## Al2Mn3Si3 in P-1, P substituting for Si (next to 1 Al and 6 Mn), on 1 of 12 sublattice sites
GGA-PBEsol results
near-Fermi-level density of states (DOS, window half-width ≈ 0.4 eV): 0.597 states/eV per atom
spin polarisation near the Fermi level: -40.22 %
total magnetic moment per cell: 9.87 μ_B
highest spin magnetic moment among all atomic sites: 1.124 μ_B

## AsGe2La4 in I-42d, Ga substituting for Ge, on 1 of 8 sublattice sites
r²SCAN results
substitution energy: 0.91 eV

## In3GaN4 in P3m1, C substituting for N (site 2 of 4), 1 in 16
GGA-PBEsol results
remark: doubtful: it includes the strain energy of another functional's geometry
substitution energy: 3.16 eV

## PtSc3Si2Zn3 in P31m, neutral Sc vacancy defect, 27-site supercell, all Δμ = 0 relative to the elemental phases
N12 results
formation enthalpy: 4.43 eV

## GaMoO4 in I41md, (110)-oriented surface, 9.2 Å slab
optB88-vdW results
vacuum work function: 5.37 eV

## Si6C5Ge in C222, neutral Si vacancy (3-fold site), 48-atom cell
HSE results
remark: doubtful: the cell isn't fully relaxed
computed largest eigenvalue gap in the neighborhood of the Fermi level: 1.123 eV
computed ε(lowest unoccupied) − ε(highest occupied): 1.123 eV

## CrIn2S6Sc in R3, neutral Cr on the Sc site, 40-site supercell, all Δμ = 0 relative to the elemental phases
r²SCAN results
formation enthalpy: 3.11 eV

## Ta4W5 in P-3m1, (10-10)-oriented surface, 7.8 Å slab
r²SCAN results
vacuum work function: 4.11 eV